Computed values

## RbNpAs<sub>2</sub>O<sub>8</sub> (R-3, No. 148)
DFT-HSE06 results
calculated minimum direct energy gap: 3.27 eV